Simulation summary

atomic Co adsorbed on Co/Si-terminated CoSi(100) precovered with 13.7 Si per nm², 1.17 nm² cell by optB88-vdW//rev-vdW-DF2 (remark: the same calculation in rev-vdW-DF2 missed its lab check on clean surfaces) -> formation energy, Co(s) reference -0.27 eV, ΔE_ads relative to the clean surface (positive = weaker adsorption) -1.35 eV
Nb [Im-3m], free-standing 0.47 nm thick (110) film, 2 atomic layers, 300 K, current along [001] by r2SCAN (remark: not checked against measurements) -> ballistic conductance per unit width for a Fermi level shift of -0.2 eV 12.4 G₀/nm, ballistic conductance per unit width for a Fermi level shift of -0.1 eV 12.8 G₀/nm, ballistic conductance per unit width for a Fermi level shift of +0.1 eV 11.7 G₀/nm, ballistic conductance per unit width for a Fermi level shift of +0.2 eV 11.1 G₀/nm
single vacancy at the (210) surface of face-centered cubic copper, ideal cut by RPBE + transition-state theory with r²SCAN vibrations (remark: the same calculation in r2SCAN missed its lab check on pure metals' adatoms; this ideal face wouldn't be stable in equilibrium) -> log10 of the in-plane defect diffusivity perpendicular to [001] in cm²/s at 300 °C -7.1
one F atom replacing one O atom in a-InGaZnO4 cooled at a rate of 3 K ps⁻¹, at an O site originally bonded to Zn at 2.02 Å, In at 2.07 Å, Zn at 2.10 Å, In at 2.12 Å, Fermi level at the conduction band minimum, against ½F2 and ½O2 by HSE06 (relaxed in HSE06) (remark: a learned potential made the glass; not checked against measurements; one site in one model) -> defect formation energy, q = +1 -0.91 eV
amorphous indium gallium oxide with an atomic In:Ga ratio of 1:5, O atom (bonded to 4 Ga; 2.85 Å from the defect) at an O vacancy holding two H (charge +2; as one H on metal and a hydroxyl; the missing O was bonded to 1 In and 3 Ga; nearest metals Ga at 1.9 Å, Ga at 2.2 Å, Ga at 2.3 Å, In at 2.5 Å and Ga at 3.6 Å) by r2SCAN (remark: not checked against measurements; a learned potential made the glass; without the cell's charged background, about 0.2 eV higher per unit of positive charge; with the core hole its sign may differ) -> initial-state O 1s binding energy relative to the average for oxygen in the defect-free film 0.76 eV, defect-induced initial-state shift in the O 1s binding energy of the same atom 0.10 eV
amorphous SiO2 with 4.1 OH per nm², carrying the product of O-H* + Mo(C6H6)2 → O-Mo(C6H6)(C6H6·H)*, reaction Mo(C6H6)(C6H6·H)* + H2 → MoH(C6H6)(C6H6·H)* + H* (with that H on an atom that held the fragment, and then MoC12H14 leaves to the gas), 1.45 nm² cell, gas at 10 Pa by transition-state theory on ωB97M-V//r²SCAN+rVV10 (remark: not checked against measurements; one patch of a glass that a learned potential made; the precursor's own reaction is doubtful; the slab has a lower form; with estimated vibrations) -> EA (Arrhenius) for volatile product desorption at 250 °C 1.37 eV, log10 of the first-order rate constant for desorption of the gaseous product in s⁻¹ at 250 °C 6.1
interface between two C40 NbSi2(0001) slabs with 3.3 interfacial O atoms per nm², listed from the bottom up, close-packed rows parallel by r2SCAN (remark: this method missed its lab check; an idealized interface; the parted faces rebuild; it has moments that may be an artifact; a lower structure may exist) -> interface-stack work of separation, weakest plane 3.02 J/m²
ionizing collision of an electron with a free NiCl2(NH3) molecule producing NiCl(NH3) + Cl⁺ + 2e by PBE0-D3(BJ)//ωB97X-D3(BJ) (remark: not checked against measurements) -> thermodynamic threshold (T = 0 K) 16.32 eV
Pt(111)/a-Al2O3/Pt(111) stack, interface 2 by PBEsol (remark: one small model of the interface; the same calculation in HSE06 failed its lab check) -> metal/oxide electron barrier height 1.65 eV
Ge (Fd-3m) doped with 1.85 at.% substitutional N (8.1×10²⁰ cm⁻³), periodic array of neutral dopants, at the undoped r2SCAN lattice, no spin-orbit coupling, conduction band edge taken at L by LAK on r²SCAN geometries (remark: not checked against measurements) -> calculated average energy of the dopant-induced band in the gap above Ev 0.27 eV, calculated lower edge of the impurity band (IB) in the bandgap relative to EV -0.21 eV, calculated high-energy edge of the impurity band in the forbidden gap, measured from the top of the valence band 0.73 eV, proportion of in-gap impurity band states occupied by electrons 50 %, N character of the in-gap impurity band 13 %, fraction of the in-gap impurity band localized on the nearest neighbors of N 30 %
the reaction CH2CHC(O)CHCHCHC* + O* → CH2CHC(O)CHCCHC* + OH* on Ni(111) by r²SCAN+rVV10//rev-vdW-DF2 (remark: the same calculation in rev-vdW-DF2 missed its lab check; close to its periodic image, so may depend on the cell's size) -> ΔE‡ from the separately adsorbed reactants 1.45 eV
bare W(110) slab, C atom (in C4F3; bonded to F and 2 C, and to W of the surface) of reacted hexafluorobutadiene (split into 3 × F (on W) and C4F3 (on W)), coverage 0.88 per nm² by r²SCAN+rVV10 (remark: other products may be lower) -> carbon–fluorine bond length 1.33 Å, minimum bond distance r_min(C–C) 1.40 Å, d_max(C–C) 1.44 Å, C(adsorbate)-W(surface) bond distance 2.39 Å, height relative to the topmost heavy atom of the surface before adsorption 2.3 Å
the gas-phase oxygen transfer MoO2I2 + CO → MoOI2 + CO2 by transition-state theory with Eckart tunneling on r²SCAN-D4//ωB97X-D3(BJ) (remark: the same calculation in ωB97M-V missed its lab check on rates; needs a change of spin, so may be far slower) -> decadic logarithm of the infinite-pressure rate coefficient in cm³ s⁻¹ molecule⁻¹ for the singlet route at 100 °C -26.6, decadic logarithm of the infinite-pressure rate coefficient in cm³ s⁻¹ molecule⁻¹ for the singlet route at 200 °C -23.9, decadic logarithm of the infinite-pressure rate coefficient in cm³ s⁻¹ molecule⁻¹ for the singlet route at 300 °C -22.1, decadic logarithm of the infinite-pressure rate coefficient in cm³ s⁻¹ molecule⁻¹ for the singlet route at 400 °C -20.8
β-Si3N4(0001) with mixed OH/NH termination (6.0 and 6.0 groups per nm², respectively), reaction O-H* + HfCl4 → O-HfCl3* + HCl, 1.50 nm² cell by r²SCAN+rVV10 (remark: the slab has a lower form) -> r(Hf–O) for the bond formed, product structure 2.02 Å
R3m InGaZnO4 with 25% of the In atoms replaced by Si (3.1×10²¹ cm⁻³), crystal with Ga and Zn in separate layers, periodic array of neutral dopants, at the undoped r2SCAN lattice, no spin-orbit coupling by TASK on r²SCAN geometries (remark: not checked against measurements) -> v_doped/v_undoped (band velocity at the Fermi surface, supercell folding corrected) 0.91, Bloch spectral weight of the unfolded band at the Fermi level EF 85 %, contribution of silicon orbitals to the band on the Fermi surface (FS) 1.8 %, band weight on replaced host atom (undoped, at FS) 5.8 %
gaseous Ti(OMe)3⁻, singlet, anion of: trimethoxotitanium by ωB97X-D3(BJ) (remark: more diffuse functions might bind the anion more) -> titanium–oxygen distance (centre to ligand) 1.851 Å, θ(O–Ti–O) 120 deg
loss of one H atom from adsorbed CH2C(CH2)C(CH2)CH2 to the surface, forming CH2C(CH)C(CH2)CH2* and H*, on Al-terminated RuAl(100) by RPBE//rev-vdW-DF2 (remark: not checked against measurements) -> ΔrE for separately adsorbed species 1.30 eV
amorphous multicomponent oxide with In, Ga and Zn cations in a mole ratio of 4:1:1, Ga atom (bonded to 5 O; 3.75 Å from the defect) at an O vacancy (charge +2; the missing O was bonded to 3 In and 1 Ga; nearest metals Ga at 2.1 Å, In at 2.5 Å, In at 2.5 Å, In at 2.6 Å and Zn at 2.8 Å) by r2SCAN (remark: such values missed their lab check; a learned potential made the glass) -> C_Q (e²qQ/h) of ⁷¹Ga 7.6 MHz, quadrupole asymmetry parameter η 0.59
hydroxylated m-ZrO2(-111), bridging OH coverage 4.5 nm⁻², reaction MoCl5 → MoCl4* + Cl* at a full inhibitor layer of acetylacetone (enol) (bound by Hacac + OH* → C5H7O2* + H2O; 3.0 per nm²), less one molecule per cell,, 1.33 nm² cell by HSE06-D3(BJ)//r²SCAN+rVV10 (remark: not checked against measurements; the reference layer relaxed to a lower form) -> ΔEr for forming the adsorbed products from the non-interacting reactants -2.53 eV
one Pt atom on free-standing graphene with a divacancy by RPBE on r²SCAN+rVV10 geometries (remark: not checked against measurements; leaving the opening costs more) -> out-of-plane migration barrier through the layer from the landing site 0.22 eV
cubic TaN by r2SCAN (remark: the lattice has imaginary phonons at 295 K in one or more functionals) -> lattice parameter along the a axis 4.397 Å [expt.: a = 4.323 Å (cubic, powder)]
amorphous TiO2 film surface with an areal OH density of 4.1/nm², reaction C6H6N* + H2 → aniline + H* at a full inhibitor layer of aniline (bound by aniline + OH* → C6H6N* + H2O; 2.7 per nm²), 1.46 nm² cell, gas at 10 Pa by transition-state theory on r²SCAN+rVV10 (remark: this method missed its lab check on layers' densities and losses; one patch of a glass that a learned potential made) -> lg(r_net / s⁻¹) per site, competing pathways excluded, T = 150 °C -10.9, lg(r_net / s⁻¹) per site, competing pathways excluded, T = 250 °C -7.8, lg(r_net / s⁻¹) per site, competing pathways excluded, T = 350 °C -6.1, lg(r_net / s⁻¹) per site, competing pathways excluded, T = 450 °C -4.9
short-circuited metal-insulator-metal stack (metal: Al(111), insulator: wurtzite AlN(0001)), 8 cation planes thick, fcc Al strained to fit the film, abrupt single-domain model by RPBE on r²SCAN+rVV10 geometries (remark: the same calculation in HSE06 missed its lab check; an electrode reconstructed) -> conduction-band offset from the electrode Fermi level (P away from the interface) 1.92 eV, n-type Schottky barrier with polarisation pointing towards the interface 2.00 eV, hole Schottky barrier height with polarization pointing away from the interface 2.42 eV, hole injection barrier at the electrode to which the polarization points 2.35 eV
amorphous indium zinc oxide with an atomic In:Zn ratio of 1:1, In atom (bonded to 5 O; 2.51 Å from the defect) at interstitial H (charge +1; as a hydroxyl; nearest metals Zn at 2.4 Å, In at 2.5 Å, Zn at 2.6 Å, In at 2.7 Å and Zn at 2.7 Å) by r2SCAN (remark: such values missed their lab check, which had only other elements; a learned potential made the glass; includes a lasting rearrangement of the glass) -> nuclear quadrupole interaction constant C_Q(¹¹⁵In) -151 MHz, quadrupole asymmetry parameter η 0.51